PBEsol gives a free-standing 1.74 nm diameter [100] nanowire of CoAl (No. 221) (60 atoms/cell, cell formula Al30Co30) a Fermi-level DOS per atom of 0.599 states/(eV atom).

PBEsol + non-self-consistent spin-orbit coupling on rescaled r2SCAN geometries gives a free-standing 0.64 nm diameter [100] nanowire of Rh (Fm-3m) (9 atoms per repeat) (remark: functionals differ widely on its moments) a Fermi-level DOS per atom of 2.17 states/(eV atom).